Within PBE0-D3(BJ), gaseous GaCpCl2 is found to have a smallest Ga-C interatomic distance, central atom to ligand of 2.108 Å, a maximum Ga-C distance between the central atom and its ligands of 3.138 Å, a smallest Ga-Cl interatomic distance, central atom to ligand of 2.120 Å, a maximum Ga-Cl distance between the central atom and its ligands of 2.139 Å, an IAO partial charge of the central Ga atom of 0.84 e and a q_Bader(Ga), central atom of 1.51 e. Within ωB97X-D3(BJ), gaseous GaMe2(nPr)⁺ (doublet, cation of: dimethyl(propyl)gallium) is found to have a shortest Ga–C bond length (central atom to ligand) of 1.926 Å, a maximum Ga–C distance (central atom to ligand) of 2.304 Å, a smallest ∠(C–Ga–C) of 103 ° and a largest C–Ga–C bond angle of 154 °. Within ωB97X-D3(BJ), gaseous Ga(allyl)2⁻ (singlet, anion of: bis(allyl)gallium) is found to have a shortest Ga–C bond length (central atom to ligand) of 2.163 Å, a maximum Ga–C distance (central atom to ligand) of 3.475 Å and an allyl-Ga-allyl angle of 97 degrees. gaseous Ga(allyl) (name: (allyl)gallium) was studied in ωB97X-D3(BJ), where its shortest Ga–C bond length (central atom to ligand) equals 2.195 Å and its maximum Ga–C distance (central atom to ligand) equals 2.515 Å. Within ωB97X-D3(BJ), gaseous GaMePh⁺ (singlet, cation of: methyl(phenyl)gallium) is found to have a shortest Ga–C bond length (central atom to ligand) of 1.884 Å, a maximum Ga–C distance (central atom to ligand) of 1.907 Å and an angle between two Ga–C bonds of 180 °.